Q: What does GGA-PBEsol give for a neutral Zn vacancy (site 1 of 2) in Mg3CdZn2S6 [R3m] (48-atom cell) (remark: doubtful: the moment doesn't fit the electron count, so bands are partly filled on this k-mesh)?
A: The M_tot per cell is 1.895 Bohr magnetons and the highest spin moment of any atom is 0.355 Bohr magnetons.

Task: estimate the r²SCAN+D3(BJ)+SOC result for sulfur-site germanium in CdI2-type HfS2 (with 5.56% germanium) (remark: doubtful: the moment doesn't fit the electron count, so bands are partly filled on this k-mesh).
Answer: M_tot per cell 1.886 Bohr magnetons, highest spin moment of any atom 0.521 Bohr magnetons and maximum absolute m_orb over all atomic sites 0.005 Bohr magnetons

Q: What does r²SCAN give for a neutral strontium monovacancy in SrCuF4 [#140] (24 atoms/cell) (remark: doubtful)?
A: The M_tot per cell is 2 Bohr magnetons.

Task: estimate the r²SCAN result for silicon-site vanadium in Cu2SiS3 [#36] (1-in-6 replacement).
Answer: M_tot per cell 1 Bohr magnetons and highest spin moment of any atom 1.202 Bohr magnetons

Q: What does r²SCAN+D3(BJ) give for a neutral aluminum monovacancy (next to 4 As) in Al6PAs5 [#21] (48 atoms/cell)?
A: The M_tot per cell is 3 Bohr magnetons and the highest spin moment of any atom is 0.343 Bohr magnetons.

Task: estimate the r²SCAN+D3(BJ) result for a neutral oxygen monovacancy (next to 1 Hf and 2 Ti) in Hf2TiGeO8 [#47] (36 atoms/cell) (remark: doubtful: the moment doesn't fit the electron count, so bands are partly filled on this k-mesh).
Answer: M_tot per cell 0.777 Bohr magnetons and highest spin moment of any atom 0.429 Bohr magnetons

Task: estimate the GGA-PBEsol result for oxygen-site phosphorus (3-fold site) in Zr3GeO8 [#42] (1-in-16 replacement).
Answer: M_tot per cell 1 Bohr magnetons and highest spin moment of any atom 0.292 Bohr magnetons

Q: What does r²SCAN give for oxygen-site nitrogen (4-fold site) in NaC2O2 [#14] (with 12.5% nitrogen)?
A: The M_tot per cell is 1 Bohr magnetons and the highest spin moment of any atom is 0.300 Bohr magnetons.

Task: estimate the r²SCAN result for sulfur-site phosphorus (site 2 of 5) in MgCd4S5 [#8] (1-in-15 replacement) (remark: doubtful).
Answer: M_tot per cell 1 Bohr magnetons

Q: What does LDA give for antimony-site tin (6-fold site) in a sheet of Bi2Sb2S3Se3 (1-in-12 replacement)?
A: The M_tot per cell is 0.999 Bohr magnetons and the highest spin moment of any atom is 0.220 Bohr magnetons.

Task: estimate the GGA-PBEsol result for chlorine-site sulfur in Cs2TiF4Cl2 [#12] (1-in-8 replacement).
Answer: M_tot per cell 1 Bohr magnetons and highest spin moment of any atom 0.656 Bohr magnetons

Task: estimate the HSE06 result for fluorine-site oxygen in NaRhF6 [#225] (with 16.7% oxygen).
Answer: M_tot per cell 3 Bohr magnetons and highest spin moment of any atom 1.145 Bohr magnetons

Q: What does r²SCAN+D4 give for a neutral In vacancy (site 1 of 2) in BaIn2Te4 [P4/nbm] (28-atom cell)?
A: The M_tot per cell is 1 Bohr magnetons and the highest spin moment of any atom is 0.204 Bohr magnetons.

Task: estimate the PBEsol+U result for a neutral lead interstitial in PbPoMnO6 [#149] (27 atoms/cell).
Answer: M_tot per cell 7.067 Bohr magnetons and highest spin moment of any atom 2.965 Bohr magnetons

Task: estimate the r²SCAN result for a neutral magnesium monovacancy (next to 1 As and 3 P) in CaMg2PAs [#156] (30 atoms/cell) (remark: doubtful).
Answer: M_tot per cell 0.333 Bohr magnetons and highest spin moment of any atom 0.045 Bohr magnetons

Task: estimate the r²SCAN result for iodine-site tellurium in AlICl6 [#4] (1-in-6 replacement).
Answer: M_tot per cell 1 Bohr magnetons and highest spin moment of any atom 0.330 Bohr magnetons